| compound | system | functional | remark | result |
|---|---|---|---|---|
| reaction CO* → C* + O* on Si-terminated ZrSi2(021) (axes c < a < b) | - | optB88-vdW//rev-vdW-DF2 | not checked against measurements | ΔE of reaction with adsorbates at infinite separation -1.86 eV |
| β-phase Ga$_{2}$O$_{3}$(010) surface after hydroxylation, with areal densities of 5.8 nm⁻² for terminal OH and 5.8 nm⁻² for bridging OH | reaction O-H* + In(NMe2)3 → O-In(NMe2)2* + HNMe2 (first ligand exchange), surface cell area 1.37 nm² | RPBE//r2SCAN+rVV10 | not checked against measurements | reaction energy from separated reactants to separated products -0.62 eV; overall reaction energy at the best site found, separated reactants to separated products -1.09 eV; reaction energy from separated reactants to adsorbed products, before desorption -0.24 eV; E$_{des}$ (product) -0.39 eV |
| elementary step W(CO)$_{4}$* + * → W(CO)$_{3}$* + CO* on W(110) | - | optB88-vdW//rev-vdW-DF2 | this method puts whole depositions too far uphill; a ligand is bound by another atom than usual | ΔE of reaction with adsorbates at infinite separation -0.12 eV |
| hydroxylated wurtzite ZnO(10-10), with 3.0 terminal OH, 3.0 bridging OH and 3.0 H2O per nm² | etch step *Zn + *OH + HBr(g) → *Zn-Br + H2O(g) (HBr turning OH into H2O), 1.34 nm² supercell | r2SCAN+rVV10 | not checked against measurements | reaction energy from separated reactants to separated products -1.04 eV; reaction energy from separated reactants to adsorbed products -1.60 eV; energy required to desorb the volatile reaction product 0.56 eV |
| reaction Si2H6* + F* → SiH3SiH2* + HF* on Si-terminated IrSi(011) (axes b < a < c) precovered with 5.1 F per nm² | 1.57 nm² surface supercell | r2SCAN+rVV10//rev-vdW-DF2 | not checked against measurements; an adsorbed state may be short-lived; it may split as it lands; the surface itself rearranges; the layer rearranges into a higher form than its reference, and a lower one may exist; a bond is so stretched that an adsorbate may be little more than its pieces | ΔE of reaction with adsorbates at infinite separation -1.84 eV |
| H-terminated Ge(110) with one H per top-layer Ge atom | etch step (*Ge)(*GeH)2GeCl + Cl2(g) → (*GeH)2GeCl2 + *GeCl (Cl2 breaking the Ge-Ge back bond), surface unit cell of 1.36 nm² | rev-vdW-DF2//r2SCAN+rVV10 | not checked against measurements | reaction energy referenced to the separated reactants -2.06 eV |
| N$_{2}$H$_{4}$* → 2 NH$_{2}$* step on the Ir(111) surface at an EtCp precoverage of 1.2 per nm² | 1.61 nm² surface supercell | rev-vdW-DF2 | not checked against measurements | ΔE of reaction with adsorbates at infinite separation -1.08 eV |
| the reaction CH3CHCHC* → CH2CHCHC* + H* on Al/Cu-terminated θ-CuAl2(101) | - | RPBE//rev-vdW-DF2 | not checked against measurements; the surface itself rearranges | ΔE of reaction with adsorbates at infinite separation 0.55 eV |
| reaction NH$_{3}$* + I* → NH$_{2}$* + HI* on Mo(321) precovered with 6.3 I per nm² | 1.11 nm² surface supercell | rev-vdW-DF2 | not checked against measurements; an adsorbed state may be short-lived | ΔE of reaction with adsorbates at infinite separation 1.16 eV |
| the reaction AlClF* → AlCl* + F* on Al/Ru-terminated RuAl(110) | - | RPBE//rev-vdW-DF2 | this method puts whole depositions too far uphill | ΔE of reaction with adsorbates at infinite separation 0.60 eV |
| Si(100)-(2×1) slab fully F-capped at the dimers, one F per dimer atom | etch step (*Ge)(*Si)(*SiF)SiF + F(g) → Si-F-Si, with the radical bridging the two atoms whose bond has parted (F• breaking the Si-Si dimer bond; Ge in place of one of the site's Si neighbours), surface unit cell of 1.18 nm² | rev-vdW-DF2//r2SCAN+rVV10 | not checked against measurements; the product isn't quite the equation's | reaction energy relative to the separated reactants, at the most favorable site found -4.14 eV |
| the reaction CHCCHCHCC* → CCCHCHCC* + H* on Rh(100) | - | r2SCAN+rVV10//rev-vdW-DF2 | not checked against measurements | ΔE of reaction with adsorbates at infinite separation 0.01 eV |